DFT results

When BMoO₃ (No. 167) (start: HSE06) is calculated with G₀W₀@HSE06, the G0W0 quasiparticle band gap with an HSE06 starting point is 4.02 eV, the smallest direct QP gap between same-spin bands from one-shot GW on HSE06 is 4.19 eV, the splitting between majority- and minority-spin conduction band edges in HSE06-based G0W0 is 0.00 eV and the VBM exchange splitting ΔEex (G₀W₀/HSE06) is 0.00 eV.